Computed values

Crystal, System, Functional, Remark, Result
"t-ZrO2 (112) slab in vacuum (P42/nmc, 8 cation layers)", "orientation given for a 3.6 × 3.6 × 5.2 Å bulk cell, each surface with 1 NH in place of 1 O per 37 Å²", r²SCAN+rVV10, not checked against measurements; it may have no barrier to the lower form; only metastable, "layer-averaged cation Bader charge (cation layer 1 from the surface, mean of top and bottom) 2.58 e; layer-averaged cation Bader charge (cation layer 2 from the surface, mean of top and bottom) 2.66 e; layer-averaged cation Bader charge (cation layer 3 from the surface, mean of top and bottom) 2.69 e; layer-averaged cation Bader charge (cation layer 4 from the surface, mean of top and bottom) 2.69 e"
"freestanding (111)-oriented HfO2 thin film 5 cation layers thick, cut from the ferroelectric orthorhombic Pca2_1 phase", "polar axis along c, 1×2 cell, OH⁻ added to the positive face and H⁺ to the negative face, 3 of each per 90 Å² cell", r²SCAN+rVV10, not checked against measurements, mean QTAIM charge of the cations in cation plane 1 from the surface at the positive end of the polarization 2.64 e; mean QTAIM charge of the cations in cation plane 2 from the surface at the positive end of the polarization 2.66 e; mean QTAIM charge of the cations in cation plane 3 from the surface at the positive end of the polarization 2.66 e; mean QTAIM charge of the cations in cation plane 4 from the surface at the positive end of the polarization 2.66 e; mean QTAIM charge of the cations in cation plane 5 from the surface at the positive end of the polarization 2.64 e
a free-standing (111) film of 6 cation layers cut from polar orthorhombic (Pca21) Hf0.5Zr0.5O2, "polar axis c, Hf and Zr in alternate planes, 1×2 cell, with 2 × (OH⁻ added on the positive face and H⁺ added on the negative face) per 91 Å² cell", r²SCAN+rVV10, not checked against measurements, mean QTAIM charge of the cations in cation plane 1 from the surface at the positive end of the polarization 2.65 e; mean QTAIM charge of the cations in cation plane 2 from the surface at the positive end of the polarization 2.67 e; mean QTAIM charge of the cations in cation plane 3 from the surface at the positive end of the polarization 2.67 e; mean QTAIM charge of the cations in cation plane 4 from the surface at the positive end of the polarization 2.67 e; mean QTAIM charge of the cations in cation plane 5 from the surface at the positive end of the polarization 2.68 e; mean QTAIM charge of the cations in cation plane 6 from the surface at the positive end of the polarization 2.65 e